{"formula": "NbFe₂S₃", "sg": "P2₁/m, #11", "xc": "r2SCAN+rVV10", "volume [Å³ per atom]": 18.3}
{"formula": "C12H6N2O4Pb", "sg": "Pmn21", "xc": "r2SCAN", "r2SCAN gap without the coupling [eV]": 2.27}